{"formula": "O in place of one Ru atom 2.2 Å below the Ru/Si-terminated CsCl-type RuSi(110) surface", "case": "O relaxes off the site", "xc": "rev-vdW-DF2", "remark": "this method missed its lab check on pure metals; metastable, as the impurity lies over 1 eV lower away from the site", "substitution energy (O taken from gaseous H2O minus H2, Ru returned to solid Ru) [eV]": 3.15, "segregation energy (from the like site 4.2 Å deep, negative if this site is favored) [eV]": -0.34}
{"formula": "otherwise H-covered 4H-SiC(000-1) with bilayer steps", "case": "reaction SiCl3CH3(g) → SiCl2CH3* + Cl* (dissociative adsorption; SiCl2CH3 goes to the C atom and Cl to the Si atom) at an atom of a step's edge and the lower terrace's nearest (bare Si and bare C), 2.62 nm² cell", "xc": "r²SCAN+rVV10", "Si-C distance at the transition state (a bond that the reaction forms) [Å]": 3.46, "Cl-Si distance at the transition state (a bond that the reaction forms) [Å]": 2.32, "Si-Cl distance at the transition state (a bond that the reaction breaks) [Å]": 2.21, "lower bound on the transition state's imaginary frequency [cm-1]": 110}
{"formula": "Ta2AlC", "sg": "P6_3/mmc, hexagonal", "case": "Ta-site Ru (Ru(Ta))", "xc": "PBEsol on r²SCAN geometries", "remark": "not checked against measurements", "solution energy (against bulk Ru and bulk Ta) [eV]": 1.59}
{"formula": "bond cleavage in adsorbed SiH3N(C(CH3)(NCH(CH3)2))(CH(CH3)2) yielding the adsorbates iPr-amd and SiH3 on silicon-terminated CoSi2(111)", "case": "iPr-amd: N,N'-diisopropylacetamidinate", "xc": "harmonic transition-state theory on r²SCAN+rVV10//rev-vdW-DF2", "remark": "the same calculation in rev-vdW-DF2 missed its lab check on barriers", "log10 of the forward rate constant in s⁻¹ (200 °C)": 4.4, "log10 of the forward rate constant in s⁻¹ (300 °C)": 5.9, "log10 of the forward rate constant in s⁻¹ (400 °C)": 6.9, "log10 of the backward rate constant in s⁻¹ (300 °C, per site at unit coverages)": -6.6, "log10 of the reaction probability per collision from the gas (300 °C)": -4.0}
{"formula": "YRh3", "sg": "P63/mmc", "case": "r2SCAN structure", "xc": "r²SCAN with spin–orbit coupling + Boltzmann transport with a constant mean free path", "remark": "the same calculation in r2SCAN missed its lab check", "ordinary weak-field Hall coefficient at 295 K (negative if electron-like) (field along a) [×10⁻¹⁰ m³/C]": -1.61, "ordinary weak-field Hall coefficient at 295 K (negative if electron-like) (field along c) [×10⁻¹⁰ m³/C]": 2.80, "ordinary weak-field Hall coefficient at 295 K (negative if electron-like) (averaged over directions) [×10⁻¹⁰ m³/C]": -0.141}
{"formula": "silicon-I", "case": "C–As complex (C(i)–As(Si)), charge 0, spin 1/2, about Cs symmetry, nucleus: Si with 3 Si at 2.31 to 2.37 Å and 1 As at 2.34 Å, 3.36 Å from the atom with the most spin, mean of 2 alike", "xc": "r²SCAN on HSE06 geometries", "remark": "sensitive to the k-mesh; the isotropic part lacks core polarization", "isotropic ²⁹Si hyperfine coupling a [MHz]": -38.8, "axial ²⁹Si hyperfine coupling b (A∥ = a + 2b) [MHz]": -5.41}
{"formula": "zinc-blende gallium phosphide", "sg": "F-43m, cubic", "case": "Ga vacancy defect (Vac(Ga)), charge 0, spin 3/2, about Td symmetry, nucleus: P with 4 Ga at 2.36 to 2.38 Å, 3.9 Å from the atom with the most spin, mean of 12 alike", "xc": "PBEsol on HSE06 geometries", "remark": "the isotropic part lacks core polarization; in a test radical the isotropic part was over 25% off the all-electron value", "isotropic ³¹P hyperfine coupling a [MHz]": 11.0, "axial ³¹P hyperfine coupling b (A∥ = a + 2b) [MHz]": 5.54}
{"formula": "gaseous SnH3(CF3)", "case": "name: trihydrido(trifluoromethyl)tin", "xc": "binary-encounter-Bethe (BEB) theory on Hartree-Fock orbitals with an ωB97M-V threshold", "remark": "not checked against measurements", "peak total electron-impact ionization cross section [Å²]": 8.60, "electron energy at the peak of the ionization cross section [eV]": 90}
{"formula": "bare Cu(111)", "case": "recoil ejection of Cu from the surface, kick along the outward normal to the Cu atom, which has 9 Cu-Cu bonds to the surface and is outermost, 0.66 nm² cell at 0 K", "xc": "r²SCAN", "mean length of its Cu-Cu bonds to the surface (before the kick) [Å]": 2.52, "Bader charge of the kicked Cu (before the kick) [e]": -0.02, "mean Bader charge of the Cu bonded to it (before the kick) [e]": -0.01}
{"formula": "F⁻ + CFBrCF dissociation channel of isolated C2F3Br⁻", "case": "parent molecule: bromotrifluoroethylene", "xc": "ωB97M-V//ωB97X-D3(BJ)", "remark": "not checked against measurements", "dissociation energy at 0 K [eV]": 2.76}
{"formula": "monoclinic HfO2", "sg": "P21/c", "case": "H on O's site, on the 4e site with 3 Hf + 1 O neighbours at a mean 2.19 Å", "xc": "HSE", "remark": "this method missed its lab check", "highest stable charge [e]": 1, "lowest stable charge [e]": -1}
{"formula": "the gas-phase dissociation PMe2Ph → PMePh + CH3", "xc": "ωB97M-V//ωB97X-D3(BJ)", "remark": "not checked against measurements", "bond dissociation energy at 0 K [eV]": 2.99}